We ran r2SCAN+U on sarcopside-type trinickel bis(orthophosphate) (remark: the magnetic order is undecided) and found that its magnetization M is 0.15 μ_B/atom. When rhombohedral Ba3Bi2O8 (space group R-3m, #166) is calculated with r2SCAN, the magnetization M is 0.00 μ_B/atom. We ran r2SCAN on triclinic ScAl7Ti8N16 (space group P-1, #2) and found that its magnetization M is 0.00 μ_B/atom. We ran r2SCAN+rVV10 on monoclinic RhIn15Ga16Sb32 (space group C2, #5) and found that its magnetization M is 0.00 μ_B/atom. We ran r2SCAN+rVV10 on trigonal LiTmTe2 (space group P-3m1, #164) (remark: 4f moments left out) and found that its magnetization M is 0.00 μ_B/atom. We ran r2SCAN on orthorhombic CdNb15N16 (space group Fmm2, #42) and found that its magnetization M is 0.00 μ_B/atom. We ran r2SCAN on tetragonal Ti3Re2Cd (space group P4/mmm, #123) and found that its magnetization M is 0.00 μ_B/atom. We ran r2SCAN on Nb3NiSi3 (space group C2/m) and found that its magnetization M is 0.00 μ_B/atom. When orthorhombic ZrGeTe4 (space group Cmc2_1, #36) is calculated with HSE06+D3, the magnetization M is 0.00 μ_B/atom. When orthorhombic KGdZnTe3 (space group Cmcm, #63) is calculated with r2SCAN, the magnetization M is 0.00 μ_B/atom. When Cs2Pd(IO3)6 (space group R-3) is calculated with r2SCAN, the magnetization M is 0.00 μ_B/atom. When oP10-iron tetraboride is calculated with r2SCAN (remark: the magnetic order is undecided), the magnetization M is 0.04 μ_B/atom. When monoclinic AgZnGaTe3 (space group Cm, #8) is calculated with r2SCAN, the magnetization M is 0.00 μ_B/atom. When tetragonal Zn5Al2S8 (space group I-4m2, #119) is calculated with r2SCAN+rVV10, the magnetization M is 0.00 μ_B/atom. When Ca3Fe2O7 (space group Cmc21) is calculated with r2SCAN (remark: the magnetic order is undecided), the magnetization M is 0.00 μ_B/atom. When monoclinic ZrNb5C4 (space group C2/m, #12) is calculated with LDA, the magnetization M is 0.00 μ_B/atom.